CaGa₂As₂O₇ (space group R32), S_O defect (2-fold site), 1 in 21 / SevenNet-l3i5 (machine-learned potential) / substitution energy 2.42 eV
4Hb-TaS2 (space group P63/mmc), Li substituting for Ta (site 2 of 2), 1 in 12 / SevenNet-l3i5 (machine-learned potential) (remark: doubtful: it includes the strain energy of another functional's geometry) / substitution energy 1.89 eV
Zn₇S₄Te₃ (space group R3m), Se_Te defect (site 1 of 3), 1 in 9 / PBEsol (remark: doubtful: it relaxed to a cell whose proportions differ from the given one's by over 8%) / substitution energy -0.80 eV
HfZr₃CN₃ (space group P4mm), Pb_Zr defect (next to 6 N), 1 in 12 / PBEsol / substitution energy 6.98 eV
TiS (space group P63/mmc), C substituting for S, 1 in 18 / LDA (remark: doubtful: it includes the strain energy of another functional's geometry) / substitution energy 3.21 eV
Ba₂RhAgN (space group P4/mmm), P_N defect, 1 in 6 / HSE06 / substitution energy -0.68 eV
La2Au3Zn4Ga (space group P-4m2), Al substituting for Zn (site 1 of 3), 1 in 16 / r²SCAN / substitution energy -0.48 eV
WMo3P6As2 (space group Cm), Sn substituting for P (site 2 of 6), 1 in 18 / PBEsol / substitution energy 2.29 eV
HfNiAl (space group P6̄2m), Fe_Ni defect (6-fold site), 1 in 9 / r²SCAN / substitution energy 1.56 eV
Ti₂Ni (space group Fd3̄m), Mo_Ti defect (6-fold site), 1 in 16 / r2SCAN+rVV10 / substitution energy 0.74 eV
A15 V₃Au, Lu_Au defect, 1 in 8 / vdW-DF-C09 (remark: doubtful: it includes the strain energy of another functional's geometry) / substitution energy 1.90 eV
Sc9ZrAl2 (space group P4/mmm), Sn substituting for Al, 1 in 4 / r2SCAN+D3(BJ)-ATM+SOC / substitution energy -0.91 eV
AgNCO (space group P2₁/m), As_N defect, 1 in 8 / PET-OMat-S+D3(BJ) (machine-learned potential) / substitution energy 1.62 eV
CuHg2GaTe4 (space group I-42m), P substituting for Te, 1 in 16 / MACE-MPA-0 (machine-learned potential) / substitution energy 0.40 eV
ZrRhSn (space group P6̄2c), Bi_Sn defect, 1 in 12 / SevenNet-0 (machine-learned potential) / substitution energy 0.80 eV
Ga₂Al₄N₃As₃ (space group P3m1), Se_As defect (next to 1 Al and 3 Ga), 1 in 9 / PBEsol / substitution energy -0.07 eV
FeGa₅ (space group I4/mcm), Al_Fe defect, 1 in 8 / PBEsol / substitution energy 0.83 eV
chalcopyrite GaAs₀.₅Sb₀.₅, Ge_As defect, 1 in 8 / SevenNet-l3i5 (machine-learned potential) / substitution energy 0.45 eV
Y₈Sb₃Te₄S (space group R3̄m), W_Sb defect, 1 in 6 / OFR2 (remark: doubtful: it includes the strain energy of another functional's geometry) / substitution energy 5.38 eV
In3Ga3P2Sb4 (space group Cm), Al substituting for In (site 3 of 3), 1 in 9 / HSE06 / substitution energy -0.51 eV
YRh4B4 (space group P42/nmc), S substituting for B, 1 in 16 / r²SCAN / substitution energy 0.80 eV
Ti₅Se₄ (space group I4/m), Te_Se defect, 1 in 12 / PBEsol / substitution energy 1.03 eV
Ga₃Al₄P₂As₅ (space group R3m), Ge_As defect (site 1 of 5), 1 in 15 / LDA (remark: doubtful: it includes the strain energy of another functional's geometry) / substitution energy 1.21 eV
Zr₅Te₆ (space group P3̄m1), S_Te defect (site 3 of 3), 1 in 18 / PBEsol / substitution energy -0.84 eV
Mg2YPt9 (space group P4/mmm), Cd substituting for Mg, 1 in 4 / r²SCAN / substitution energy 1.55 eV
CoPdGe₂Si₂ (space group R3m), In_Si defect (4-fold site), 1 in 8 / PBEsol / substitution energy 0.46 eV
CrZn₆ (space group I4/mmm), In_Zn defect (site 1 of 2), 1 in 24 / SCAN+rVV10 (remark: doubtful: it includes the strain energy of another functional's geometry) / substitution energy 0.25 eV
Y₄ZnGa₃ (space group Pmm2), Li_Ga defect (site 3 of 3), 1 in 12 / PBEsol / substitution energy 1.88 eV
ilmenite-type zinc metatitanate, Mg_Ti defect, 1 in 8 / HSE06 (remark: doubtful: it includes the strain energy of another functional's geometry) / substitution energy 7.96 eV
Ir2NiCu2Al3 (space group Cmm2), Pt substituting for Ni, 1 in 4 / HSE06 (remark: doubtful: it includes the strain energy of another functional's geometry) / substitution energy -0.55 eV
Ti3Pt2Zn (space group Pmma), Mn substituting for Ti (next to 6 Pt, 4 Ti and 2 Zn), 1 in 12 / r2SCAN+rVV10 (remark: doubtful: it includes the strain energy of another functional's geometry) / substitution energy 0.74 eV
FrCrN₂ (space group Fd3̄m), Mo_Cr defect, 1 in 8 / HSE06 (remark: doubtful: it includes the strain energy of another functional's geometry) / substitution energy -1.30 eV